DFT results

crystal  space group  system  theory  remark  CBM effective mass [mₑ]
BiSbSeTe2  R3m  sheet, 3 layers  PBE+D3(BJ)  -  0.08
Na6AgAuO2  Fm-3m  -  GGA-PBE  -  0.21
Si2SeS3  C2  -  GGA-PBEsol  -  0.48
Ga5AlSbAs5  P2, #3  -  r²SCAN  -  0.06
WSSe  P-3m1  -  LDA (VWN)  -  0.49
Bi2Sb2Se3Te3  Cm  sheet, 2 layers  PBE+D3(BJ)  -  0.11
ordered Hg0.25Zn0.75Te0.5Se0.5  Cm, #8  -  GGA-PBEsol  doubtful: the gap is so narrow that the bands may be inverted  0.04
BiOBr  Pnma  -  LDA  -  0.57
ordered Rb0.5K0.5LaMg2O4  I4/mmm, #139  -  GGA-PBEsol  -  0.33
2H-GaS  -  2D slab, 4 ML  LDA  doubtful  0.19
HfGeZrTiO8  Pm, #6  -  vdW-DF-C09  -  0.80
Na2Se3  Cmc2_1, #36  -  LDA  -  0.27